Simulation summary

With PBEsol+DMFT, we obtain for the (100) surface of Nb4WGe3 (I4/mcm) (10.0 Å film) a largest lasting moment of a d shell in the paramagnet of 0.224 μB, a largest instantaneous moment of a d shell of 1.804 μB and a mass enhancement of the quasiparticles of 1.118.
Calculations on the Mg2AgInSe4 (0 1 0) surface (Cm) (10.6 Å slab) with DFT (r2SCAN) yield an ionization energy of 5.57 eV.
Calculations on the (0001) surface of TaAlSi (P3212) (6.7 Å film) with WC yield a work function of 4.19 eV.
With optB88-vdW, we obtain for the (10-10) surface of Mg3Y2Au4 (P-3m1) (8.2 Å film) (remark: doubtful: it includes the strain energy of another functional's geometry) a surface energy of 1.29 J/m2.
With DFT (r2SCAN), we obtain for the (10-10) surface of V2FePt6 (P-62m) (12.7 Å film) (remark: not the ground state) a density of states within about 0.2 eV of the Fermi level of 0.779 states/eV per atom, a spin polarisation near the Fermi level of 12.87 % and a largest spin moment on one atom of 3.414 μB.
With hybrid DFT (HSE06), we obtain for Te_i^0 in Ge4SeTe3 (Cm) (24-atom simulation cell, with respect to the elemental phases) (remark: doubtful: it includes the strain energy of another functional's geometry) a defect formation energy of 2.23 eV.
With DFT (r2SCAN), we obtain for VRuCoSi3 (R3m) a lattice constant a of 3.826 Å and a lattice constant c of 19.83 Å.
Calculations on the LaVN2 (10-10) surface (P3_121) (11.2 Å slab) with hybrid DFT (HSE06) (remark: doubtful) yield a work function of 2.99 eV.
Calculations on Ba2SnBi2 (Cmc2_1) with r²SCAN+rVV10 yield an energy of formation of -0.88 eV/atom.
Calculations on Cu_Ta (7-fold site) in Ta3B4 (Immm) (sublattice concentration 1/15) with DFT-PBEsol yield a substitution energy of 2.67 eV.
With PBE0, we obtain for Nb2Ir2GaSb (I-42d) a bulk modulus of 201 GPa.
With SevenNet-l3i5 (machine-learned potential), we obtain for the TaRh2Al (1 0 0) surface (I4/mmm) (10.1 Å slab) a surface energy of 1.93 J/m2.
Calculations on a neutral Mo interstitial in Mo3Se3I (R-3) (28-atom cell, from the pure elements) with PET-MAD-S 1.6 (machine-learned potential) yield a defect formation energy of 1.99 eV.
With PET-OMat-S (machine-learned potential), we obtain for FePtNi2 (I4/mmm) (remark: without LO-TO splitting) a top optical phonon of 248 cm-1.
With DFT-PBEsol, we obtain for N_O in Ca6In2O (Fm-3m) (sublattice concentration 1/4) (remark: doubtful) a density of states within about 0.4 eV of the Fermi level of 0.726 states/eV per atom.
Calculations on a (100) film of Zr2Sn (about 8 Å thick, with Ge for the outermost Sn) with DFT (r2SCAN) yield a work function of 3.34 eV.